First-principles data

According to mBEEF, LuSc₅Se₄S₄ (space group P1̄, #2) has an electronic density of states near the Fermi level (within about 0.4 eV) of 0.315 states/eV per atom. According to HSE, Na₃Ca₃Sb₂Bi (space group P6̄2m, #189) (on the lattice of Na3Sr3Sb2Bi) has a calculated electronic band gap of 0.9 eV. According to PET-OMat-S (machine-learned potential), AuPd₂AgSn₂ (space group P3m1, #156) (remark: without LO-TO splitting) has a highest-frequency Γ mode without LO–TO splitting of 141 cm⁻¹. At the GGA-PBEsol level, Cd₃SbBr₃ (space group Pm3̄m, #221) shows a reflectivity at 589 nm of 29.60 %, a refractive index at 589 nm of 2.876, an extinction coefficient at 589 nm of 1.148, a refractive index at 193 nm of 1.430 and an extinction coefficient at 193 nm of 1.199. According to PET-MAD-S 1.6 (machine-learned potential), Pd₃Si₄ (space group R3̄m, #166) (-2.4% biaxial strain in the (0001) plane) has an atomic volume of 15 Å³ per atom. According to GGA-PBEsol, HfAu₂ (space group I4/mmm, #139) (at 6 GPa) has an atomic volume of 17 Å³ per atom. According to PBEsol+SOC, GdBi₂O₄Cl (space group P4/mmm, #123) (-3% biaxial strain in the (001) plane) has a highest spin magnetic moment among all atomic sites of 6.727 μB and a largest magnitude of the atomic orbital moment μL of 0.016 μB. At the PET-OMat-S (machine-learned potential) level, Mg₂Zn₂STe₃ (space group R3m, #160) shows an atomic volume of 29 Å³ per atom. At the HSE level, Hg₂Cd₂S₂TeSe (space group P4/mmm, #123) shows an electronic density of states near the Fermi level (within about 0.2 eV) of 0.186 states/eV per atom. According to r²SCAN, antimony(III) telluride (space group I4₁md, #109) (remark: doubtful: it relaxed to a cell whose proportions differ from the given one's by over 8%) has a strong optical absorption onset E_onset at 10 μm⁻¹ of 1.354 eV, a reflectivity at 589 nm of 44.02 %, a refractive index at 589 nm of 3.782, an extinction coefficient at 589 nm of 2.038, a refractive index at 193 nm of 1.184 and an extinction coefficient at 193 nm of 1.669. In the lab, Sb2Te3 (trigonal, R-3m) shows a refractive index of 9. According to MS-PBEl, Ag (space group Fm-3m) (+0.75% biaxial strain in the (111) plane) has an electronic density of states near the Fermi level (within about 0.2 eV) of 0.264 states/eV per atom and a Fermi-surface average of vF of 14.30 10⁵ m/s. At the SevenNet-0 (machine-learned potential) level, V₂Mo (space group P6₃/mmc, #194) shows an enthalpy of formation of 0.0 eV per atom.